Calculated properties

| formula | space group | case | expt. | theory | remark | result |
|---|---|---|---|---|---|---|
| Mo2S3Te | P3m1 | - | - | rVV10 | - | mean atomic volume 20.3 A^3/atom |
| orthorhombic lithium selenoindate | - | -3% biaxial strain in the (010) plane, other dimensions held | unstrained LiInSe2 (Pna21): band gap = 2.83 eV (298 K) | PBEsol+D3 | - | theoretical E$_{g}$ 1.74 eV |
| YInGa$_{2}$Al$_{2}$Sb$_{6}$ | Cm, no. 8 | - | - | PBEsol | - | volumetric mass density 4.941 g/cm3; average nearest-neighbor distance 2.690 angstrom; length of lattice vector a 16.66 angstrom; cell length b 4.444 angstrom; c 10.73 angstrom; β angle of the conventional unit cell 107.4 deg |
| lanthanum lutetium oxide (LaLuO$_{3}$) | P3m1, no. 156 | - | - | PBE | doubtful | average nearest-neighbor distance 2.279 angstrom |
| germanium(II) sulfide (GeS) | - | nanosheet, +2.4% biaxial strain in its plane | - | r2SCAN | - | average electron effective mass 0.52 m_e |
| ordered Mg$_{0.5}$Zn$_{0.5}$Te | Pmn2$_{1}$, no. 31 | - | - | LDA | - | theoretical direct band gap 1.367 eV |
| GaPN2O | Cm | -3% biaxial strain in the (001) plane | - | PBEsol | - | mean atomic volume 11.3 A^3/atom |
| Sn$_{4}$PtSe$_{10}$ | P$\bar{3}$m1, no. 164 | - | - | rev-vdW-DF2 | - | density of electronic states g(E) within roughly 0.4 eV on either side of the Fermi level 0.163 states/eV per atom |
| Au$_{2}$Pb | Fd$\bar{3}$m, no. 227 | +2% biaxial strain in the (001) plane | - | r2SCAN | - | average in-plane stress (tensile positive) 1.301 GPa |
| ZrWS4 | Pc | - | - | r2SCAN | - | density of electronic states g(E) within roughly 0.4 eV on either side of the Fermi level 0.383 states/eV per atom |
| NiAl$_{7}$ | Cmmm, no. 65 | -1% uniaxial strain along [100] | - | PBE | - | density of electronic states g(E) within roughly 0.2 eV on either side of the Fermi level 0.386 states/eV per atom; strain energy 0.731 meV per atom; uniaxial stress (+ tensile, − compressive) -1.269 GPa |
| MnNiAl$_{2}$ | P4/mmm, no. 123 | - | - | MACE-MPA-0 (machine-learned potential) | - | E$_{f}$ -0.48 eV per atom |